DFT results

According to PBEsol, rhombohedral KCa₂InI₆ (R3, no. 146) has a c33 of 19.33 GPa, a c44 of 7.98 GPa, a Poisson's ratio (Voigt–Reuss–Hill average) of 0.354, a v_L (polycrystal) of 2.516 km/s, a v_t (polycrystal) of 1.196 km/s and an elastic-constant Debye temperature T_D of 115.3 K. At the HSE12s level, tetragonal LuIn₂Al (P4/mmm, no. 123) shows a c33 of 106.3 GPa, a c44 of 33.61 GPa, a Poisson's ratio (Voigt–Reuss–Hill average) of 0.265, a v_L (polycrystal) of 3.722 km/s, a v_t (polycrystal) of 2.104 km/s and an elastic-constant Debye temperature T_D of 247.6 K. According to PBEsol, trigonal Ta₂W₃C₂N₃ (P3m1, no. 156) has a c33 of 844.9 GPa, a c44 of 230.1 GPa, a Poisson's ratio (Voigt–Reuss–Hill average) of 0.233, a v_L (polycrystal) of 6.762 km/s, a v_t (polycrystal) of 3.991 km/s and an elastic-constant Debye temperature T_D of 602.9 K. At the PBEsol level, trigonal W₂TiSiC₄ (P3m1, no. 156) shows a c33 of 345.9 GPa, a c44 of 46.64 GPa, a Poisson's ratio (Voigt–Reuss–Hill average) of 0.373, a v_L (polycrystal) of 5.953 km/s, a v_t (polycrystal) of 2.676 km/s and an elastic-constant Debye temperature T_D of 391.8 K.